Simulation summary

Ag2In2Te3S (space group C2) / r2SCAN with spin-orbit coupling / valley splitting Δv of the valence band edge at the r²SCAN level 0.000 meV
Cd2Ge2AsP3 (space group C2) / r2SCAN with spin-orbit coupling / valley splitting Δv of the valence band edge at the r²SCAN level 0.000 meV
Cu2Ga2Te3S (space group C2) / r2SCAN with spin-orbit coupling / valley splitting Δv of the valence band edge at the r²SCAN level 0.000 meV
Mg2Sn2Sb3P (space group C2) / r2SCAN with spin-orbit coupling / valley splitting Δv of the valence band edge at the r²SCAN level 0.000 meV